Computed values

* In3AlGaPAs4 in C2, monoclinic: hybrid DFT (HSE06) shortest In–neighbor distance in the first coordination shell 2.558 Å, longest In–X distance (X = first-shell neighbor) 2.616 Å
* YSc6InN8 (yttrium scandium indium nitride) in C2/m, monoclinic: DFT (r2SCAN) shortest In–neighbor distance in the first coordination shell 2.259 Å, longest In–X distance (X = first-shell neighbor) 2.383 Å